DFT results

With r2SCAN, we obtain for Sc<sub>2</sub>Mg<sub>2</sub>Ti [I4/mmm] a bulk modulus K of 53 GPa.
Calculations on Nd<sub>2</sub>ScSi<sub>2</sub> [P4/mbm] with r2SCAN yield a mean interband ε″ (800–2500 nm) of 23.